Within r2SCAN+rVV10, B2 Ca1 F8 (C2/m) is found to have a nearest-neighbour bond length d(B–F) of 1.40 Å and a nearest-neighbour bond length d(Ca–F) of 2.32 Å.